Calculated properties

orthorhombic Al2 Ga3 N3 O3 [Pmm2, no. 25] | r2SCAN50 | mixing energy relative to Al5N3O3 and Ga5N3O3 in the Pmm2 structure 23.24 meV atom⁻¹